Simulation summary

With r2SCAN+D3(BJ), we obtain for orthorhombic ordered CdS0.25Se0.75 (Pmm2, #25) a calculated largest energy gap near the Fermi level of 1.145 eV and a calculated occupied-unoccupied gap of 1.145 eV.

Calculations on a sheet of InAlS3 (Cmc21) (3 layers) with HSE06+D3 yield a calculated Eg of 3.24 eV.

Calculations on a (110) film of YSc2Cu (about 8 Å thick (on the ordered crystal's own axes), with Li for the outermost Sc) with HISS yield a calculated Eg of 0.00 eV.

With r2SCAN, we obtain for orthorhombic Fe6Pt5Ni (Immm, #71) a DOS within ~0.4 eV of EF of 0.596 states/eV per atom, a spin polarization ratio near the Fermi energy of -48.43 % and a largest on-site spin moment of 3.148 μB.

With PET-MAD-S 1.6 (machine-learned potential), we obtain for Sn_Bi in hexagonal BaCuBi (P6_3/mmc, #194) (sublattice concentration 1/8) a substitution energy of 0.74 eV.

With PBEsol, we obtain for La_Ba in orthorhombic BaPdNiO4 (Imma, #74) (sublattice concentration 1/4) (remark: doubtful: the moment doesn't fit the electron count, so bands are partly filled on this k-mesh) a cell spin magnetic moment of 8.556 μB and a largest on-site spin moment of 1.397 μB.

With r2SCAN+D3(BJ), we obtain for monoclinic Y4Ag4Se3STe4 (Pm, #6) a volume per atom of 26.4 Å^3/atom.

Calculations on the (010) surface of monoclinic Sn5S6 (C2/m, #12) (5.6 Å thick film) with MACE-MPA-0 (machine-learned potential) yield an E_surf of 0.53 J m-2.

With OFR2, we obtain for rhombohedral BaCu2In (R-3m, #166) (remark: doubtful: it includes the strain energy of another functional's geometry) a formation energy from the elements of -0.19 eV atom⁻¹.

With MACE-MPA-0 (machine-learned potential), we obtain for Ba substituting for Sr in SrMg11Pt (C2/m) (1 in 4) a substitution energy of -0.01 eV.

Calculations on CdS (Cm) with DSH yield a calculated largest energy gap near the Fermi level of 2.645 eV and a calculated occupied-unoccupied gap of 2.645 eV. Experimentally, CdS (P63mc) has a band gap of 2.4 eV (bulk).

Calculations on neutral Nb_W in tetragonal NbWMo6 (P4/mmm, #123) (vs. pure elements, 32 atoms/cell) with LDA (remark: doubtful: it includes the strain energy of another functional's geometry) yield a formation energy E_f of -0.44 eV.